Simulation summary

DFT-r2SCAN predicts that cubic CrGa12 (Im-3, #204) (remark: doubtful) has a softest optical mode frequency at q = 0 (negative if unstable) of 35.50 1/cm.